Calculated properties

At the TASK level, an O vacancy near the interface in HfO$_{2}$/SiO$_{2}$/Si(110) (0.3 Angstrom into the amorphous SiO$_{2}$ layer from interface 2, the first SiO$_{2}$–HfO$_{2}$ interface, site bonded to 1 Hf + 1 Si) (remark: one site in one model; one charge is only metastable; includes a wider rearrangement of the stack; not converged with the cell's size; the same calculation in HSE06 missed its lab check) shows an E$_{t}$ − E$_{v}$ (+2/+1), Si of 2.10 eV and an E$_{t}$ − E$_{v}$ (+2/0), Si of 1.08 eV.

According to optB88-vdW//rev-vdW-DF2, the reaction MoO2I2* → MoOI2* + O* on Mo(110) precovered with 10.7 CO per nm² (1.12 nm² cell) (remark: the same calculation in rev-vdW-DF2 missed its lab check on clean surfaces' barriers; the saddle has no imaginary mode on a rigid slab) has a TS energy vs. gas-phase reactant of -0.65 eV and a ΔE$_{TS}$ relative to the clean surface (gas-phase reference for both) of 5.10 eV.

At the harmonic transition-state theory on r2SCAN+rVV10//rev-vdW-DF2 level, the reaction Rh(acac)(cod)* → Rh(acac)* + cod* on Rh(211) precovered with 1.1 acac per nm² (1.78 nm² cell, acac: acetylacetonate, cod: 1,5-cyclooctadiene) (remark: the same calculation in rev-vdW-DF2 missed its lab check on clean surfaces' barriers; the barrier may be far too high, as the path may not begin at the reactant's lowest pose; close to its periodic image, so may depend on the cell's size; DFT didn't follow the whole path; the slab's lower magnetic state isn't used; may be too fast, as any rise to the separated fragments isn't counted) shows a log10(k$_{1}$/s⁻¹), forward step, T = 200 °C of 0.2, a log10(k$_{1}$/s⁻¹), forward step, T = 300 °C of 2.5, a log10(k$_{1}$/s⁻¹), forward step, T = 400 °C of 4.2 and a log10 of the reactive sticking probability at 300 °C, assuming no blocking by the layer of 0.0.

At the optB88-vdW//rev-vdW-DF2 level, the reaction Si3H8* → SiH3SiH2* + SiH3* on Si-terminated CoSi2(111) precovered with 1.3 iPr-amd per nm² (1.49 nm² cell, iPr-amd: N,N'-diisopropylacetamidinate) (remark: not checked against measurements) shows a ΔE$_{rxn}$ (species adsorbed separately) of -0.97 eV.

According to r2SCAN on r2SCAN+rVV10 geometries, hexagonal 2H-MoS$_{2}$ (P63/mmc) with Mo sites 2% occupied by Re (3.7×10²⁰ dopants/cm³) (periodically doped bulk layered solid, neutral dopants, cell held at the pristine r2SCAN+rVV10 size and shape, no spin-orbit interaction) (remark: not checked against measurements; one dopant per cell can't show mixed charge states) has a n/N$_{D}$ of 1.

At the HSE06 on r2SCAN geometries level, an O atom (bonded to 2 In and 1 Ga at 1.87 to 2.16 Å) (the lower in coupling of 2 such) in a-InGaZnO (In:Ga:Zn = 3:1:1) (pristine, quenched model 6) (remark: such values missed their lab check; a learned potential made the glass) shows a ¹⁷O NMR quadrupolar coupling parameter C_Q of 2.73 MHz.

According to transition-state theory with Eckart tunneling on CCSD(T)//ωB97X-D3(BJ), the gas-phase reaction of Pt(CH$_{2}$CHCH$_{2}$)$_{2}$ with HCl giving the oxidative-addition product PtH(CH$_{2}$CHCH$_{2}$)$_{2}$Cl (remark: the same calculation in ωB97M-V missed its lab check on rates; may be far slower at low pressure; its basis overbinds saddles with such heavy atoms, so the barrier is probably too low) has a log10 k at 100 °C (high-pressure limit, k in cm³ molecule⁻¹ s⁻¹) of -25.3, a log10 k at 200 °C (high-pressure limit, k in cm³ molecule⁻¹ s⁻¹) of -22.7, a log10 k at 300 °C (high-pressure limit, k in cm³ molecule⁻¹ s⁻¹) of -20.9 and a log10 k at 400 °C (high-pressure limit, k in cm³ molecule⁻¹ s⁻¹) of -19.7.

At the r2SCAN+rVV10 level, the reaction O-Sn(tBu)(NMe2)2* + H2O → O-Sn(tBu)(NMe2)(OH)* + HNMe2 (co-reactant's ligand exchange; following O-H* + Sn(tBu)(NMe2)3 → O-Sn(tBu)(NMe2)2* + HNMe2; the grafted Sn is bonded to one O of the surface) on hydroxylated rutile-phase SnO$_{2}$(110) bearing 4.7 terminal and 4.7 bridging OH groups per nm² (A = 1.29 nm² per surface cell) (remark: sensitive to the slab's thickness) shows a zero-point vibrational energy (ZPVE) correction to the barrier height, measured from the adsorbed state of -0.13 eV, a zero-point vibrational energy (ZPVE) correction to the TS energy, relative to the separated reactants of 0.00 eV and a zero-point correction to E$_{ads}$ before reaction of 0.13 eV.